First-principles data

Formula, Case, Theory, Remark, "Average transverse stress at the stress maximum along the load axis, positive in tension [GPa]", Shear traction on the boundary plane at the peak normal stress [GPa]
[1-100] symmetric tilt grain boundary with (11-22) boundary plane in hcp Ru, "normal tensile loading at 0 K, zero lateral strain, bicrystal of 44 sites, 4.7 Å minimum width, 13 Å GB spacing, cutoff 450 eV", r2SCAN meta-GGA, "a rearranged structure's, as it gave way in part first, so it may depend much on the loading steps", 24.9, 0.0
Σ9 (221)[1-10] STGB in fcc Al, "normal tensile loading at 0 K, zero lateral strain, bicrystal of 80 sites, 5.6 Å minimum width, 14 Å GB spacing, cutoff 450 eV", r2SCAN meta-GGA, -, 8.5, 0.0